At the HISS level, a (110)-oriented surface of K2NiF6 (space group Fm-3m) (5.7 Å slab) (remark: doubtful: it includes the strain energy of another functional's geometry) shows a surface energy per unit area of 0.18 J m-2.